First-principles data

Fe-Co-Ni compound Fe7Co6Ni (P2/m), (001) biaxial strain, ε = -1% by MEAM (force field) => energy relative to the unstrained cell 1.497 meV/atom, mean in-plane stress, positive in tension -1.993 GPa
Ag2MgHgAs2S6 (P1), +1.5% [100] uniaxial strain, lateral dimensions fixed by PBEsol => energy relative to the unstrained cell 1.053 meV/atom, uniaxial stress, positive in tension 1.156 GPa